Simulation summary

Task: estimate the HSE06 result for RuCo₂Ni₂Al₅ (Cm, monoclinic).
Answer: magnetic moment per atom 0.24 μB/atom